First-principles data

compound; space group; functional; net magnetic moment μ [Bohr magnetons per atom]
TiO(SO4); Cc; DFT-r2SCAN; 0.0
RbClO2; Cmcm; DFT-r2SCAN; 0.0
AuZn2; Fd-3m; DFT-r2SCAN; 0.0
TlSe-type TlInS2; -; DFT-r2SCAN; 0.0
Na2MgNi3O8; C2/m; r2SCAN+U; 0.0
SrLuCuTe3; Cmcm; r2SCAN+rVV10; 0.0
K2Mo3As3; P-6m2; r2SCAN+rVV10; 0.0
ThRu2B2C; I4/mmm; DFT-r2SCAN; 0.0